Simulation summary

formula & symmetry & system & method & calculated bandgap [eV] & lab value \\
\hline
CaMgF$_{4}$ (calcium magnesium fluoride) & Cmc2$_{1}$ & 16 GPa & DFT (PBE) & 7.4 & - \\
H2 K1 Na1 O2 & Pm & - & HSE06@PBE & 4.7 & - \\
Mo$_{6}$IrPt intermetallic & Pm$\bar{3}$ & applied [110]–[001] shear of +3.38% & DFT (PBE) & 0.0 & - \\
InAlN$_{2}$ (indium aluminum nitride) & P3m1 & (0001) in-plane biaxial strain of +1% & GW (G0W0 from PBE) & 1.5 & Al0.5In0.5N (alloy, wurtzite, P63mc): optical gap 2.56 eV (film, sputtered on sapphire, degenerate n-type 10^20-10^21 cm-3, Burstein-Moss shifted) \\
Pt2TaSi & Pmc21 & +1.5% uniaxial strain along [001] & r2SCAN meta-GGA & 0.0 & - \\
Mg2 S1 Se1 & P3m1 & uniaxially strained by +2% along [0001], zero transverse strain & GW (G0W0 from PBE) & 4.3 & - \\
Cd3 Pb1 Se2 Te2 & Cm & - & HSE06@PBE & 1.4 & - \\
Al1 B2 N3 & P6$_{3}$/mmc & 3 GPa & PBE0@PBE & 4.2 & - \\